DFT results

compound, space group, system, theory, remark, result
Mo, Im-3m, "B-H pair (interstitial B and interstitial H), 108-site supercell, 2.41 Å apart, sharing 2 host neighbours, B beside 6 Mo, H beside 4 Mo", r2SCAN meta-GGA, not checked against measurements, binding energy (positive for attraction) 0.047 eV
Ru, P63/mmc, "Cl-F pair (Cl off-centre on a vacant Ru site and F off-centre on a vacant Ru site), 96-site supercell", PBEsol on rescaled r²SCAN geometries, "the same calculation in r2SCAN missed its lab check on indium's pairs in Cu and Ag; may include binding to the vacancies beside the guests; the two sharing one site, which wasn't tried, may be lower", maximum binding energy among the configurations examined (attraction positive) 1.389 eV
Rh, Fm-3m, "N-N pair (interstitial N), 108-site supercell, 4.66 Å apart, sharing no host neighbours, each N beside 6 Rh", PBEsol on rescaled r²SCAN geometries, not checked against measurements, binding energy (positive for attraction) -0.021 eV
one K atom on free-standing monolayer 1H-MoS₂ with O substituting both S atoms of one column, -, -, r²SCAN+rVV10, this method missed its lab check, "adsorption energy at the most stable site, relative to the isolated atom (positive = bound) 2.39 eV; energy at the penetration transition state, referenced to the free atom 7.09 eV; energy at the most stable site relative to bulk K -1.47 eV; transition-state energy for passing through the sheet, relative to bulk K 8.01 eV; ΔE_min (ref. adatom on pristine sheet) -0.45 eV; relative energy of the pass-through transition state (zero: adatom on pristine sheet) 9.03 eV"